DFT results

Task: estimate the PBEsol+DMFT result for inverse perovskite Ti3InN.
Answer: largest screened d-shell local moment in the paramagnetic phase 0.258 μ_B, largest instantaneous d-shell magnetic moment 1.622 μ_B and effective mass enhancement 1.339

Task: estimate the PBEsol+DMFT result for Cu2NiSiS4 (I-42m) (remark: not the ground state).
Answer: largest screened d-shell local moment in the paramagnetic phase 0.648 μ_B, largest instantaneous d-shell magnetic moment 1.047 μ_B and effective mass enhancement 1.627

Q: What does PBEsol+DMFT give for TiCoGe (P-62m) (-2.4% uniaxial strain along [11-20])?
A: The largest screened d-shell local moment in the paramagnetic phase is 0.258 μ_B, the largest instantaneous d-shell magnetic moment is 1.615 μ_B and the effective mass enhancement is 1.384.

Task: estimate the PBEsol+DMFT result for Nb2PtAu (I4/mmm).
Answer: largest screened d-shell local moment in the paramagnetic phase 0.106 μ_B, largest instantaneous d-shell magnetic moment 1.739 μ_B and effective mass enhancement 1.093

Q: What does PBEsol+DMFT give for Ca2Ni2Ga (C2/m)?
A: The largest screened d-shell local moment in the paramagnetic phase is 0.044 μ_B, the largest instantaneous d-shell magnetic moment is 0.922 μ_B and the effective mass enhancement is 1.159.

Q: What does PBEsol+DMFT give for YNiAl2 (P4/mmm)?
A: The largest screened d-shell local moment in the paramagnetic phase is 0.113 μ_B, the largest instantaneous d-shell magnetic moment is 1.039 μ_B and the effective mass enhancement is 1.183.

Q: What does PBEsol+DMFT give for Na2NiZnO4 (P2/m) (+2.4% uniaxial strain along [100], other dimensions held)?
A: The largest screened d-shell local moment in the paramagnetic phase is 0.243 μ_B, the largest instantaneous d-shell magnetic moment is 1.214 μ_B and the effective mass enhancement is 1.204.

Task: estimate the PBEsol+DMFT result for vanadium monoxide (R-3m).
Answer: largest screened d-shell local moment in the paramagnetic phase 0.518 μ_B, largest instantaneous d-shell magnetic moment 1.786 μ_B and effective mass enhancement 1.864

Task: estimate the PBEsol+DMFT result for Mn3Mo (Immm).
Answer: largest screened d-shell local moment in the paramagnetic phase 1.443 μ_B, largest instantaneous d-shell magnetic moment 2.407 μ_B and effective mass enhancement 2.690

Task: estimate the PBEsol+DMFT result for CrMoPd8 (P4/m) (remark: not the ground state).
Answer: largest screened d-shell local moment in the paramagnetic phase 4.256 μ_B and largest instantaneous d-shell magnetic moment 4.357 μ_B

Q: What does PBEsol+DMFT give for Ca2RhN2 (I4/mmm)?
A: The largest screened d-shell local moment in the paramagnetic phase is 0.279 μ_B, the largest instantaneous d-shell magnetic moment is 1.280 μ_B and the effective mass enhancement is 1.209.

Q: What does PBEsol+DMFT give for TiNbSi (I4mm)?
A: The largest screened d-shell local moment in the paramagnetic phase is 0.160 μ_B, the largest instantaneous d-shell magnetic moment is 1.750 μ_B and the effective mass enhancement is 1.148.